Computed values

[r2SCAN meta-GGA] ordered Sc0.5Al0.5N(11-20) surface (R3m), film thickness 6.6 Å: E_vac − E_VBM = 4.42 eV
[DFT (PBEsol)] LiAgTe (F-43m), (110) surface, 6.9 Å film: E_vac − E_VBM = 4.34 eV